infinite-layer NiLaO2 by PBE+U → elastic constant C33 237 GPa, elastic constant C44 24.4 GPa, elastic constant C66 88.0 GPa